Ta [Im-3m], Ir on Ta's site at the top of the slip by 1/2[1-11] on (110) / r²SCAN / iridium Bader net charge at the nearest site to the fault plane: -1.96 e / nearest-neighbour distance of Ir at the site closest to the fault plane: 2.714 Å / iridium Bader net charge away from the fault (bulk-like site): -1.98 e / dNN(Ir) far from the fault: 2.821 Å / relaxation volume far from the fault: -5.6 Å^3
underdense amorphous InGaZnO4 of density 5.24 g/cm³, O atom (bonded to 1 In and 2 Ga; to 1 In, 2 Ga and 1 Zn without the defect; 2.40 Å from the defect) at an O vacancy holding two H (charge +2; as one H on metal and a hydroxyl; the missing O was bonded to 2 In and 2 Zn; nearest metals In at 2.0 Å, In at 2.2 Å, Zn at 2.2 Å, Zn at 2.3 Å and Ga at 3.4 Å) / LAK on r2SCAN geometries (remark: such values missed their lab check; a learned potential made the glass; the sign means little, as η is near 1) / NQCC C_Q for ¹⁷O: -4.31 MHz